Calculations on a zinc-for-silicon substitution (Zn_Si) in moly disilicide (I4/mmm) with r2SCAN meta-GGA (remark: not checked against measurements; may not be converged with the cell's size) yield a dissolution energy of Zn with elemental bulk Zn and Si as reference states of 0.91 eV.
Calculations on a positively charged hydrogen interstitial bound to N at the 180° domain wall on the (10-10) plane of wurtzite GaN (IDB* zigzag inversion boundary, net charge +1 on the defect, defect density on the wall 1 per 99 Å², wall moving as a whole flat front) with PBEsol on r2SCAN+rVV10 geometries (remark: not checked against measurements; uncorrected for its images' field, which can attract the wall) yield an activation energy for the domain wall to step through the defect (easier direction) of 2.575 eV, an energy barrier for the domain wall to step through the defect in the harder direction of 3.240 eV, an overall activation energy for the domain wall to cross the defect, easier direction of 3.910 eV and an overall migration barrier of the domain wall past the defect in the harder direction of 3.974 eV.
Calculations on Si-substituted Hf0.5Zr0.5O2 with the tetragonal P42/nmc structure and an Si cation fraction of 6.25% (-1% biaxial strain relative to the polar phase's (001) plane, lowest-energy orientation for this phase, one Hf15Zr15Si2O64 SQS cell) with DFT-LDA (remark: not checked against measurements; the tetragonal cell is distorted, and is tetragonal only on average) yield a ⟨ε∞⟩ of 5.21.
Calculations on a C atom (bonded to H and C, and to 2 Rh of the surface; one of 2 alike) of intact adsorbed C2H2 on bare Rh(111) (coverage 1.01 per nm²) with RPBE ΔSCF on r2SCAN+rVV10 geometries yield a BE(C 1s) relative to the Fermi edge with single-line experimental calibration of 283.53 eV.
With r2SCAN meta-GGA, we obtain for the Σ15 (5-12)[11-2] symmetric tilt grain boundary in diamond-cubic Ge (remark: from thin grains and few k-points, so it can be tenths of an eV off; may depend on the cell's size) a highest occupied level relative to the bulk valence band maximum of -0.16 eV and a lowest empty level referenced to the bulk CBM of 0.11 eV.
With r2SCAN-D4//ωB97X-D3(BJ), we obtain for the gas-phase electron-impact dissociative ionization e + NbO(OH) → Nb(OH)⁺ + O + 2e (remark: not checked against measurements) a thermochemical threshold at 0 K of 14.17 eV.
Calculations on Al vacancy in Al (Fm-3m) with RPBE + dilute-defect thermodynamics with r2SCAN vibrations (remark: the same calculation in r2SCAN missed its lab check on diffusion in compounds, but not in pure metals) yield a lg cd at thermal equilibrium, 400 °C, cd per lattice site of -4.3.
Calculations on CH2CHC(ads) → CHCHC(ads) + H(ads) on the Ir(111) surface with r2SCAN+rVV10//rev-vdW-DF2 (remark: not checked against measurements) yield a ΔrE for separately adsorbed species of 0.00 eV.
With r2SCAN+rVV10, we obtain for Ba-substituted polar orthorhombic Hf0.5Zr0.5O2 with Ba on 6.25% of cation sites and 3.12% of the O sites vacant to compensate it (σ = 0, Hf15Zr15Ba2O62 SQS (one configuration), lowest path found for P reversal of 32 f.u., no constraint on the path) a volume per cation site at the transition state of 33.82 Å^3 and a computed VBM–CBM gap (at the transition state) of 4.35 eV.
With PBE0-D4//rev-vdW-DF2, we obtain for solid C3H9B3Cl3N3 (SMILES CN1B(Cl)N(C)B(Cl)N(C)B1Cl) (P-1 phase, molecular solid, 4 formula units in each primitive cell) (remark: the same calculation in rev-vdW-DF2 missed its lab check on differences between like compounds) an electronic sublimation energy (no vibrational corrections) of 88.3 kJ/mol, a latent heat of sublimation at 298 K of 83.9 kJ/mol and a D4 dispersion contribution to the static sublimation energy of 101.3 kJ/mol.
Calculations on an interstitial iridium atom (Ir_i) in diamond cubic elemental silicon (Fd-3m) (lowest-energy configuration for each charge state) with r2SCAN meta-GGA (remark: the spin is unsure) yield an algebraically smallest eigenvalue of Pij, the elastic dipole tensor, in the +1 charge state with EF at the valence-band edge (positive if the crystal expands) of 3.0 eV, an intermediate principal double-force moment of the defect (elastic dipole, positive = expansive), charge +1, Fermi level at the top of the valence band of 7.3 eV and a P_max(q = +1, EF = E_VBM), largest eigenvalue of the elastic dipole tensor (positive = expansion) of 14.4 eV.
With scalar-relativistic PBE0, we obtain for a free pair of neutral chlorine and scandium atoms (most stable electronic state found, E = 0 for the dissociated atoms) (remark: not checked against measurements) an energy relative to the separated atoms at R = 0.15 Å of 12209.7 eV, an energy relative to the separated atoms at R = 0.2 Å of 7013.2 eV, an energy relative to the separated atoms at R = 0.25 Å of 4499.4 eV, an energy relative to the separated atoms at R = 0.3 Å of 3024.8 eV, an energy relative to the separated atoms at R = 0.35 Å of 2069.0 eV and an energy relative to the separated atoms at R = 0.4 Å of 1465.4 eV.
With ωB97M-V without VV10//ωB97X-D3(BJ), we obtain for gaseous InMe2(NMe3) (name: dimethyl(trimethylamine)indium) (remark: not checked against measurements) a mean electronic polarisability at zero frequency of 18.9 Å^3.
Calculations on the RuF2Cl + Cl channel of gas-phase RuF2Cl2 dissociation with ωB97M-V//ωB97X-D3(BJ) (remark: not checked against measurements; a ground state's spin is unsure) yield a bond dissociation energy at 0 K of 2.06 eV.
With transition-state theory on r2SCAN+rVV10 (no better than guessing on published processes), we obtain for the initial uptake of bis(ethylcyclopentadienyl)ruthenium with no inhibitor on amorphous WO3 with 4.1 OH per nm² (a model of tungsten's native oxide) versus methylated amorphous SiO2 (a model of SiOCH), with 2.8 Si-CH3 and 1.4 OH per nm² (precursor at 10 Pa) (remark: this method missed its lab check on sticking probabilities; first steps on ideal surfaces, not a film's selectivity; one patch of a glass that a learned potential made; the limits are for a further step that takes 1 s or no time; the slab may have a lower form; this approach missed its lab check on selectivity; uptake on SiOCH may be too high; uptake on oxidised W may be too low) a lower bound of log10 of the oxidized-W-to-SiOCH uptake-rate ratio at 150 °C of 8.9 and an upper limit of log10 of the uptake rate on oxidized W over that on SiOCH at 150 °C of 12.9.
With transition-state theory on HSE06-D3(BJ)//r2SCAN+rVV10, we obtain for the reaction O-H* + Ru(tmm)(CO)3 → O-Ru(CO)3(tmm·H)* (Ru(tmm)(CO)3 = tricarbonyl(trimethylenemethane)ruthenium) at a full inhibitor layer of butanoic acid (bound by nPrCOOH + OH* → C4H7O2* + H2O; 3.4 per nm²) on amorphous SiO2 surface bearing 4.1 OH groups per nm² (1.45 nm² supercell, gas pressure 10 Pa) (remark: not checked against measurements; an unconfirmed saddle; one patch of a glass that a learned potential made; the product can fall back, so it assumes a further step that takes 1 s; the slab has a lower form; with estimated vibrations) a base-10 logarithm of the per-site net rate in s⁻¹ at 150 °C, assuming no competing reactions of -27.6, a base-10 logarithm of the per-site net rate in s⁻¹ at 250 °C, assuming no competing reactions of -25.0 and a base-10 logarithm of the per-site net rate in s⁻¹ at 350 °C, assuming no competing reactions of -23.3.
With transition-state theory on CCSD(T)//PBE0-D3(BJ), we obtain for the gas-phase reaction SiI4 + H2S → SiI3(SH) + HI (remark: not checked against measurements; the barrier from the reactants' complex may be much higher) a log10 of the reaction frequency per molecule (s⁻¹) in 100 Pa of co-reactant at 200 °C of -12.6, a log10 of the reaction frequency per molecule (s⁻¹) in 100 Pa of co-reactant at 300 °C of -9.8 and a log10 of the reaction frequency per molecule (s⁻¹) in 100 Pa of co-reactant at 400 °C of -7.9.
Calculations on the reaction [CH3O]* + Mo(PhEt)2 → [CH3O]Mo(PhEt)* + PhEt (Mo(PhEt)2 = bis(ethylbenzene)molybdenum) at a full inhibitor layer of trimethoxy(propyl)silane (bound by Si(nPr)(OMe)3 → SiC5H13O2* + CH3O*; 1.7 per nm²) on bare TiN(100) (1.78 nm² cell) with r2SCAN+rVV10 (remark: not checked against measurements) yield a reaction energy before product desorption, relative to the separated reactants of 1.24 eV and an overall reaction energy, separated reactants to separated products of 0.32 eV.
Calculations on a Mo atom (bonded to 1 O at 2.22 Å, 10 Mo at 2.66 to 3.30 Å and 1 Si at 2.97 Å; in the electrode's outer plane) in a stack of metal-insulator-metal stack (amorphous SiO2, Mo(110) electrodes, O excess of 1.8 atoms/nm²) with LAK ΔSCF on r2SCAN geometries (remark: atoms' shifts narrowly missed their lab check; one small model of the interface; the stack has a lower, rebuilt form) yield a Mo 3d5/2 XPS peak position in binding energy (EF = 0, calibrated to one measured peak) of 228.15 eV and a Mo 3d CLS vs. mean BE inside the electrode of 0.03 eV.
With r2SCAN meta-GGA, we obtain for Ce-substituted ZrO2 with the tetragonal P42/nmc structure and an Ce cation fraction of 9.38% (fully relaxed Zr29Ce3O64 supercell, one special quasi-random structure) (remark: not checked against measurements) a ⟨ε∞⟩ of 5.27.
Calculations on rhenium atoms randomly occupying aluminum lattice sites in Al6Re (Cmcm) (mean over directions with stationary atoms, defect-to-lattice-site ratio 6.1:100, or 7% of the aluminum positions) with r2SCAN + Kubo-Greenwood on PBEsol geometries (remark: not checked against measurements; the perfect host distorts too; many defects may have changed form on relaxing) yield a residual resistivity ρ0 of 269 μΩ cm and a concentration-normalised residual resistivity of the defects of 44 μΩ cm per % of sites.
Calculations on a vanadium-for-molybdenum substitution in 2H-moly disulfide (P63/mmc) with DD-RSH-CAM (remark: this method missed its lab check) yield a most positive stable charge state of 0.00 e and a lowest thermodynamically stable charge state of -1 e.
Calculations on an O atom (bonded to 2 Ga and 1 Zn; 3.94 Å from the defect) at an O vacancy holding two H (charge +2; as one H on metal and a hydroxyl; the missing O was bonded to 2 In and 2 Zn; nearest metals Zn at 1.9 Å, Zn at 2.0 Å, In at 2.3 Å, In at 2.7 Å and Ga at 3.5 Å) in underdense amorphous InGaZnO4 of density 5.24 g/cm³ with LAK on r2SCAN geometries (remark: such values missed their lab check; a learned potential made the glass) yield a ¹⁷O quadrupole coupling C_Q (eQV_zz/h) of 5.36 MHz.
Calculations on adsorbed TiF4 on clean Pnma NiSi(010), with b the shortest cell edge (associative (non-dissociative) adsorption at 0.89 nm⁻²) with vdW-DF2 (remark: partly dissociated, with a bond stretched by over 18%; the thin slab distorts; the surface is metastable, as it has a lower form) yield a shortest bond length between an Ti atom of the adsorbate and an Si atom of the surface of 2.56 Å.